Calculated properties

When Rh(acac)(cod) adsorbed on Rh(211) precovered with 1.1 acac per nm² (1.78 nm² cell, acac: acetylacetonate, cod: 1,5-cyclooctadiene) is calculated with rev-vdW-DF2, the shortest bond from adsorbate Rh to surface Rh is 2.62 Å, the shortest bond from adsorbate O to surface Rh is 2.02 Å, the shortest bond from adsorbate C to surface Rh is 2.12 Å, the shortest bond from adsorbate H to surface Rh is 1.92 Å, the longest C-C bond length within the adsorbate is 1.55 Å and the Rh-O bond length within the adsorbate is 2.24 Å.